Calculated properties

TaS (space group P6$_{3}$/mmc, hexagonal) | PBEsol | ΔE$_{f}$: -0.87 eV per atom
PbZnTe$_{2}$ (space group I4/mcm, tetragonal) | LDA (remark: doubtful: it includes the strain energy of another functional's geometry) | ΔE$_{f}$: -0.25 eV per atom
Al$_{3}$Ga$_{3}$WO$_{12}$ (space group R3, rhombohedral) | optB86b-vdW | ΔE$_{f}$: -2.50 eV per atom
SnGeO4 (space group I-4m2) | MS2 | ΔE$_{f}$: -1.75 eV per atom